Computed values

According to r2SCAN, trigonal IrAgCu2Al4 in P3m1 has a lattice constant a of 4.197 Å, a lattice constant c of 7.846 Å, a density of 7.425 g/cm³ and a mean distance to the nearest neighbour of 2.526 Å.